First-principles data

Au4BiLa2Sn (#164), (10-11) surface plane, Au termination above Sn and Au by r²SCAN -> work function 4.39 eV
Ba3O (#67), (010) surface plane, Ba termination above O by r2SCAN+rVV10 -> work function 2.66 eV